DFT results

Compound; Space group; Functional; Result
Co₂Hf₂NbN₅; C2/m, No. 12; r2SCAN meta-GGA; "largest atomic moment 2.17 μB; magnetisation 0.00 T; lead of parallel spins over the best other order -110 meV per magnetic atom"
NiRhSe4; Pca21; r2SCAN meta-GGA; "largest atomic moment 1.07 μB; magnetisation 0.00 T; size of the spin polarisation at Fermi level 0.00 %; lead of parallel spins over the best other order -46 meV per magnetic atom"